cubic Lu₂Sn₂O₇ (space group Fd3̄m, no. 227), Ti incorporated on the Lu sublattice, 1 in 8 by DFT-HSE06 (remark: doubtful: it includes the strain energy of another functional's geometry) => energy of substitution 2.7 eV
CaCu5-type NdPt₅ by PBEsol+SOC => density of states within about 0.4 eV of the Fermi energy 1.531 states/eV per atom, maximum spin magnetic moment on a single atom 2.936 μB, magnitude of the largest atomic orbital magnetic moment 1.557 μB